DFT results

Compound & Symmetry & Method & Remark & Energy relative to the P6/mmm phase [meV per atom] \\
\hline
tungsten sulfide WS$_{3}$ & No. 130 & RPBE & doubtful: it includes the strain energy of another functional's geometry & -244.3 \\
C15 Al$_{2}$Ca & No. 227 & DFT-PBEsol & doubtful: it includes the strain energy of another functional's geometry & -89.49 \\